First-principles data

a-SiO<sub>2</sub> with 2.1 OSiMe3/nm² and 2.1 OH/nm², etch step (*O)3Si(OH) + HF(g) + NH3(g) → (*O)2SiF(OH) + *OH + NH3(g) (HF breaking the Si-O back bond, with NH3 as the proton's relay), reacting Si initially has O nearest neighbors at 1.60, 1.61, 1.62 and 1.65 Å and loses its bond to the one at 1.61 Å, 1.45 nm² cell; HSE06-D3(BJ)//r2SCAN+rVV10 with a ωB97M-V cluster correction (remark: not checked against measurements; one patch of a glass that a learned potential made; one site of one small amorphous model); reaction energy (from the separated reactants to the separated products) 0.79 eV; reaction energy (from the separated reactants to the adsorbed products, before desorption) 0.24 eV